Compound  Symmetry  System  Method  Result
tetragonal ordered Cs0.5Rb0.5SnBr3  P4/mmm  -  PBE  lattice constant a 5.892 Å; lattice constant c 23.57 Å; density 3.796 g/cm³; mean distance to the nearest neighbour 3.177 Å
trigonal CoFeNi  P3m1  -  PBEsol  lattice constant a 2.460 Å; lattice constant c 6.099 Å; density 9.012 g/cm³; mean distance to the nearest neighbour 2.460 Å
orthorhombic EuNb4O12Sr  Amm2  -  PBE+U  lattice constant a 7.960 Å; lattice constant b 7.903 Å; lattice constant c 8.220 Å
monoclinic CsF12Gd3K2  Cm  -  PBE+U  lattice constant a 12.96 Å; lattice constant b 7.181 Å; lattice constant c 7.504 Å; β of the conventional cell 120.6 °
tetragonal ordered Ti0.25Zr0.75O2  I4/mmm  -  r2SCAN  lattice constant a 5.023 Å; lattice constant c 10.04 Å; density 5.894 g/cm³; mean distance to the nearest neighbour 2.145 Å; shortest distance from Ti to its first shell of neighbours 2.130 Å; longest distance from Ti to its first shell of neighbours 2.130 Å
In3GaP4  Amm2  +0.75% biaxial strain in the (001) plane  PBEsol  lattice constant a 4.109 Å; lattice constant b 8.223 Å; lattice constant c 11.45 Å; density 4.618 g/cm³; mean distance to the nearest neighbour 2.458 Å; shortest distance from Ga to its first shell of neighbours 2.395 Å
rhombohedral BiSbTe3  R3m  -1.5% biaxial strain in the (0001) plane  PBE+D3(BJ)  lattice constant a 4.265 Å; lattice constant c 30.56 Å; density 7.383 g/cm³; mean distance to the nearest neighbour 3.049 Å; shortest distance from Bi to its first shell of neighbours 3.051 Å; longest distance from Bi to its first shell of neighbours 3.223 Å
trigonal Al3La2O9Y  P-3m1  +0.8% uniaxial strain along [11-20]  r2SCAN  lattice constant a 5.313 Å; lattice constant c 6.487 Å; density 6.165 g/cm³; mean distance to the nearest neighbour 2.027 Å; shortest distance from O to its first shell of neighbours 1.870 Å; longest distance from O to its first shell of neighbours 1.886 Å